DFT results

When the (130) surface of Lu2AcS4 (space group Cmcm) is calculated with r2SCAN, the surface energy is 0.68 J/m².